Task: estimate the r2SCAN meta-GGA result for CaZrO₃ in No. 8 (-2.4% biaxial strain in the (010) plane) (remark: doubtful).
Answer: hole mass (harmonic mean over directions) 3.668 m_e

Q: What does DFT (PBEsol) give for C₅Si in No. 156 (-1.5% biaxial strain in the (0001) plane)?
A: The hole mass (harmonic mean over directions) is 0.534 m_e, the energy relative to the unstrained cell is 8.560 meV/atom and the mean in-plane stress, positive in tension is -12.85 GPa.

Q: What does DFT-LDA give for ScY2AlO6 in R3?
A: The hole mass (harmonic mean over directions) is 1.633 m_e.

Task: estimate the WC result for LaYAl₂O₆ in No. 44 (remark: doubtful).
Answer: hole mass (harmonic mean over directions) 1.017 m_e

Task: estimate the GFN1-xTB (tight binding) result for WMoS₂Se₂ in No. 187 (remark: doubtful: it relaxed to a cell whose proportions differ from the given one's by over 8%).
Answer: hole mass (harmonic mean over directions) 1.087 m_e, shear modulus (Hill average) 33.05 GPa, Young's modulus (Hill average) 82.72 GPa, elastic constant C11 166.1 GPa and elastic constant C12 30.75 GPa

Task: estimate the DFT (PBEsol) result for MgZnSe₂ in No. 227.
Answer: hole mass (harmonic mean over directions) 0.527 m_e and energy relative to the R-3m order -0.012 meV/atom

Q: What does optB88-vdW give for GeSi₁₃ in No. 160 (+2% biaxial strain in the (0001) plane, other dimensions held)?
A: The hole mass (harmonic mean over directions) is 0.213 m_e.

Task: estimate the PBE+U result for HfZrTi₂O₈ in No. 6 (+1.6% biaxial strain in the (001) plane, other dimensions held) (remark: doubtful).
Answer: hole mass (harmonic mean over directions) 2.671 m_e

Task: estimate the r2SCAN meta-GGA result for AgBiO2 in P4mm.
Answer: hole mass (harmonic mean over directions) 0.549 m_e

Task: estimate the r2SCAN meta-GGA result for TiSnS₂Se₂ in No. 156 (on the lattice of HfSnS2Se2).
Answer: hole mass (harmonic mean over directions) 0.240 m_e

Task: estimate the r2SCAN meta-GGA result for Y₂ScIn₃N₆ in No. 5 (+1.6% uniaxial strain along [001]) (remark: doubtful).
Answer: hole mass (harmonic mean over directions) 0.829 m_e

Q: What does DFT (PBEsol) give for MgZn₅O₆ in No. 156?
A: The hole mass (harmonic mean over directions) is 0.578 m_e.

Q: What does LAK give for PbCdSSe in R3m (+3% biaxial strain in the (0001) plane, other dimensions held)?
A: The hole mass (harmonic mean over directions) is 0.650 m_e.

Task: estimate the DFT (PBE) result for MgZn₄Se₅ in No. 160.
Answer: hole mass (harmonic mean over directions) 0.281 m_e

Q: What does r2SCAN meta-GGA give for GaAlAsSb in No. 160?
A: The hole mass (harmonic mean over directions) is 0.153 m_e.

Task: estimate the DFT (PBEsol) result for GeSiO₄ in No. 65 (-1% biaxial strain in the (001) plane).
Answer: hole mass (harmonic mean over directions) 1.222 m_e, energy relative to the unstrained cell 2.806 meV/atom and mean in-plane stress, positive in tension -4.786 GPa